Calculated properties

| compound | symmetry | case | method | remark | substitution energy [eV] |
|---|---|---|---|---|---|
| Cu3AsSe4 | I-42m | Sb substituting for Cu (site 2 of 2), 1 in 12 | PET-OMAD-S (machine-learned potential) | - | 0.92 |
| SnIn8Ca2 | No. 65 | Hf substituting for Ca, on 1 of 6 sublattice sites | r2SCAN+SOC | doubtful: it includes the strain energy of another functional's geometry | 1.23 |
| Ga3AlAs2Sb2 | Pm | Pb substituting for Ga (site 3 of 3), 1 in 12 | AM05 | doubtful: it includes the strain energy of another functional's geometry | 1.44 |
| Ru6ZrSc5 | No. 12 | Ti substituting for Sc (site 3 of 3), on 1 of 10 sublattice sites | r2SCAN | - | -0.47 |
| Si4C3Ge | No. 31 | As substituting for C (site 1 of 3), on 1 of 12 sublattice sites | PBEsol | - | 2.39 |
| α-quartz GeO2 | - | Bi substituting for Ge, on 1 of 9 sublattice sites | LDA | doubtful: it includes the strain energy of another functional's geometry | 4.42 |
| CaIrAl4Si2 | P4/mmm | In substituting for Si, 1 in 8 | PBEsol | - | 0.72 |
| AgPt2Zr | No. 139 | Ga substituting for Pt, on 1 of 16 sublattice sites | PBEsol | - | 1.05 |